[PET-OMat-S (machine-learned potential)] AgNaAl2Te4 in I-4: bulk modulus = 33 GPa
[r2SCAN+rVV10] Ge4 Ni1 Ti1 in #22: density of states within about 0.2 eV of the Fermi level = 0.493 states/eV per atom